Calculated properties

When Al0.1875In0.8125As/Ga0.125In0.875As on a (001) InAs substrate is calculated with HSE06 with spin–orbit coupling, the Ec(second layer) - Ec(first layer) is -0.244 eV, the Ev(first layer) - Ev(second layer) is -0.089 eV, the computed Eg(first layer) is 0.589 eV and the computed Eg(second layer) is 0.256 eV.

When Sr0.5Ba0.5HfO3/BaZrO3 on a (001) BaZrO3 substrate is calculated with a dielectric-dependent hybrid with spin–orbit coupling (remark: this method failed a lab check: barrier for electrons), the Ec(second layer) - Ec(first layer) is -0.649 eV.

We ran HSE06 with spin–orbit coupling on Ge0.03125Si0.96875/Ge0.21875Si0.78125 on a (110) Si substrate and found that its Ec(second layer) - Ec(first layer) is 0.049 eV, its Ev(first layer) - Ev(second layer) is -0.205 eV, its computed Eg(first layer) is 1.095 eV and its computed Eg(second layer) is 0.938 eV.

When In0.375Al0.5Ga0.125As/AlAs0.3125Sb0.6875 on InP(001) is calculated with HSE06 with spin–orbit coupling, the Ec(second layer) - Ec(first layer) is 0.388 eV, the Ev(first layer) - Ev(second layer) is -0.440 eV, the computed Eg(first layer) is 1.375 eV and the computed Eg(second layer) is 1.324 eV.